Calculated properties

Formula; Space group; Case; experimental value; Functional; Theoretical E_gap [eV]
Be6NiZn; R-3m, no. 166; (11-20)-oriented surface, 5.5 Å film; -; HSE12; 0.00
HfTa5Mo4; P4/mmm, no. 123; (101)-oriented surface, 9.5 Å film; -; r2SCAN+SOC; 0.00
Ga3SiCN3; Pm, no. 6; -; -; r²SCAN; 3.01
CoNiW2P4; P-3m1, no. 164; -; -; HISS; 0.00
Cd2Pb2PAs3; C2, no. 5; -; -; GGA-PBEsol; 0.00
Sc2SiTe; R-3m; (10-10) surface, 4.5 Å film; -; r2SCAN+SOC; 0.00
Mg5CdS6; C2/m, no. 12; (010)-oriented surface, 5.5 Å film; -; HSE12; 1.50
In3GaSe3S; Pmc21; -; -; r2SCAN+D3(BJ); 1.01
YCuAs2; I4/mmm, no. 139; (100)-oriented surface, 9.6 Å film; -; HISS; 0.00
CoPS; Pmn2_1, no. 31; -; CoPS (pyrite-type derivative, tetragonal): band gap = 0.4 eV (298 K); evGW@r2SCAN; 1.53
Sb2TeSeBr2; Pm, no. 6; -; -; HSE06+D3; 1.32
RuIn3; -; (100) film, about 7 Å thick; -; HSE; 0.00
Nb2Co2GaSb; I-42d, no. 122; (110)-oriented surface, 4.1 Å film; -; r²SCAN; 0.00
Pd4NiPt4; I4/mmm, no. 139; -; -; HISS; 0.00
Nb2Ru3In; P4/mmm, no. 123; -; -; HISS; 0.00
BaZn2InSn; -; (100)-oriented film, about 9 Å thick (on the ordered crystal's own axes), with Tl for the outermost In; -; SOGGA; 0.00
Y2NiZn; P4/mmm, no. 123; (110)-oriented surface, 7.2 Å film; -; HSE; 0.00
Pt2AgCu4; R3m; (11-20) surface, 5.4 Å film; -; HSE; 0.00
AlB2P2As; I-4m2, no. 119; (100)-oriented surface, 8.6 Å film; -; HSE12; 0.21
MgCdSSe; P4/mmm, no. 123; (110)-oriented surface, 8.2 Å film; -; r2SCAN+SOC; 0.30
RuRhAlSi; F-43m; (110) surface, 4.2 Å film; -; r²SCAN; 0.00
Ca2HgBr6; C2/m, no. 12; two-dimensional (2D) nanosheet, 3 layers; -; r2SCAN+D3(BJ)-ATM; 2.52
MoCo2Al; Fm-3m, no. 225; -; -; HSE; 0.00
SrGeV2O8; C2/m, no. 12; -; -; GGA-PBEsol; 2.95